Within HSE06, V_O + N near the interface of a-HfO<sub>2</sub> on a-In<sub>2</sub>O<sub>3</sub> (0.0 Å into the amorphous HfO2 from interface 1) (remark: one site in one model; this method missed its lab check) is found to have an a<sub>iso</sub> (14N, atom with the most spin, q = +4) of 35.1 MHz.
tetragonal (P42/nmc) Hf<sub>0.5</sub>Zr<sub>0.5</sub>O<sub>2</sub> doped with 6.25 at.% Ge (cation basis) (clamped to the polar phase's (111) plane at -1% biaxial strain, in its own lowest orientation, one quasi-random Hf15Zr15Ge2O64 cell) was studied in r2SCAN+rVV10 (remark: the tetragonal cell is distorted, and is tetragonal only on average), where its average transverse effective charge Z*<sub>T</sub> of Ge equals 3.96 e, its average transverse effective charge Z*<sub>T</sub> of Hf equals 5.24 e, its average transverse effective charge Z*<sub>T</sub> of Zr equals 5.32 e and its average transverse effective charge Z*<sub>T</sub> of O equals -2.60 e.